Computed values

| Compound | Space group | System | Theory | Remark | Result |
|---|---|---|---|---|---|
| In2Al5P3Sb4 | Cm | neutral Sb vacancy (site 2 of 4), 42-atom cell, from the pure elements | DFT-LDA | doubtful: it includes the strain energy of another functional's geometry | E_f 3.38 eV |
| Te3Ti2 (100) | C2/m | slab thickness = 6.0 Å | HSE06 hybrid DFT | - | conduction band minimum below the vacuum level 4.26 eV |
| AlCo2Ni (11-20) | R3m | slab thickness = 6.4 Å | DFT (PBEsol) | - | specific surface energy 2.17 J/m2 |
| aluminum tetraoxycarbide | Cmc2_1 | Nb replacing Al (site 3 of 3), 6.25% Nb substitution | HISS | doubtful | calculated maximum bandgap in the neighbourhood of the Fermi energy 2.463 eV |
| Ge4Si2Ti3 | C2 | - | PET-MAD-S 1.6 (machine-learned potential) | - | shear sound speed (polycrystalline) 3.704 km s⁻¹; θD from the mean sound velocity 492.6 K |
| CoFe6Pt | I4/mmm | Ag replacing Pt, sublattice concentration 1/4 | MS-PBEl | - | average DOS within approximately ±0.4 eV of the Fermi level 0.552 states/eV per atom; spin polarization P close to the Fermi level -33.45 %; total spin moment ms of the cell 73.51 μB; maximum atom-resolved spin moment 2.815 μB |
| BaGa6Ir | P4/mmm | neutral Ga vacancy (next to 5 Ga), 32-atom host supercell | vdW-DF-C09 | - | average DOS within approximately ±0.4 eV of the Fermi level 0.442 states/eV per atom |
| Hf3Se8Ta | P2/m | isolated sheet, 1L nanosheet | r²SCAN+SOC | - | work function Φ 5.04 eV |
| CuSrZn3 | C2/c | - | r2SCAN meta-GGA | - | average DOS within approximately ±0.4 eV of the Fermi level 0.488 states/eV per atom |
| Na2SSb2Se3 | Pm | - | HSE06+BSE | - | median optical transition energy 3.202 eV |
| Mg3Y3Pd2Au | P-62m | (10-10) surface, 6.4 Å film | r²SCAN+SOC | - | specific surface energy 1.23 J/m2 |
| Al5As2InN4 | R3 | - | HSE06 hybrid DFT | - | calculated maximum bandgap in the neighbourhood of the Fermi energy 1.443 eV; calculated gap between the highest occupied and lowest unoccupied levels 1.443 eV |
| CaLa3Te4 | Cmmm | neutral native Ca interstitial, 32-atom host supercell | MVS | - | average DOS within approximately ±0.4 eV of the Fermi level 0.566 states/eV per atom |
| Fe2CoPtB2 | Fmm2 | - | DFT (PBEsol) | - | calculated band gap 0.00 eV |
| S8Ta2VW | Pmm2 | - | rVV10 | - | average DOS within approximately ±0.4 eV of the Fermi level 0.425 states/eV per atom; spin polarization P close to the Fermi level -13.23 %; maximum atom-resolved spin moment 1.096 μB |
| PtS2Se4Ta2 | - | P replacing Se (3-fold site) in a sheet, 25% P substitution | r2SCAN meta-GGA | - | average DOS within approximately ±0.4 eV of the Fermi level 0.330 states/eV per atom |
| La3CoAl3Si2 | P-62m | (10-10) surface, 6.1 Å film | DFT-LDA | doubtful: it includes the strain energy of another functional's geometry | specific surface energy 1.26 J/m2 |
| CsGaHg2Se4 | - | slab cut parallel to the (001) plane, about 9 Å thick, orientation given in the ordered crystal's axes, with cadmium in place of the outermost mercury | vdW-DF | - | conduction band minimum below the vacuum level 3.59 eV |
| AlAsC2Nb4 | P-6m2 | - | HSE06 hybrid DFT | - | average DOS within approximately ±0.2 eV of the Fermi level 0.311 states/eV per atom |
| AsBiZr2 | P6_3/mmc | In replacing Bi, sublattice concentration 1/8 | r2SCAN meta-GGA | - | average DOS within approximately ±0.4 eV of the Fermi level 0.454 states/eV per atom |
| N4SiSnZn2 | Pmn2_1 | - | DFT (PBEsol) | - | strong optical absorption onset E_onset at 10 μm⁻¹ 3.203 eV; R(589 nm) 20.57 %; n at 589 nm 2.639; imaginary refractive index (589 nm) 0.218; n at 193 nm 2.571; imaginary refractive index (193 nm) 1.228 |
| CaFeNiAs2 | - | (100) film, about 8 Å thick, with P for the outermost As | DFT (PBEsol) | - | mean nearest-neighbour (NN) spacing 2.353 Å; vertical distance between the top and bottom atoms 6.554 Å; minimum distance d_min from a substitution site to any atom in the rest of the slab 2.103 Å |
| Co4Pd (11-20) | R-3m | slab thickness = 7.6 Å | r2SCAN meta-GGA | - | calculated band gap 0.00 eV |
| Ge3Nb2Ti3 | P6_3/mcm | Ta replacing Ti, sublattice concentration 1/12 | OFR2 | - | average DOS within approximately ±0.4 eV of the Fermi level 0.723 states/eV per atom |
| As4Au4S3Se | P1 | - | HSE06+D3 | - | average distance d_avg from Se to the 3 nearest atoms 2.472 Å |
| C4CrNb2Zr (11-20) | R3m | slab thickness = 4.7 Å | DFT (PBEsol) | - | net magnetic moment μ 0.04 Bohr magnetons per atom |
| Ge2Te16Ti9 | C2/m | middle dopant–dopant configuration | r²SCAN+rVV10 | - | average DOS within approximately ±0.4 eV of the Fermi level 0.472 states/eV per atom; pair binding energy (negative = bound) 0.090 eV |
| Al7Fe8Pt | I4/mmm | close dopant pair | PBEsol+DMFT | - | max. long-lived d moment (PM state) 1.371 μB; maximum short-time (τ = 0) d-shell moment 2.080 μB |
| Sr2Pt4AlSi3 | C222 | Ba substituting for Sr, 1 in 6 | r2SCAN meta-GGA | - | substitution energy 0.64 eV |
| Cr4Ni (010) | Fmmm | slab thickness = 7.7 Å | optB86b-vdW | - | average DOS within approximately ±0.2 eV of the Fermi level 1.208 states/eV per atom |
| AgPd5Sn3 | P6_3/mcm | - | r²SCAN+rVV10 | - | heat of formation -0.48 eV per atom |
| Cu2O8Ru3 (100) | C2/m | slab thickness = 14.1 Å | DFT (PBEsol) | doubtful | specific surface energy 0.34 J/m2 |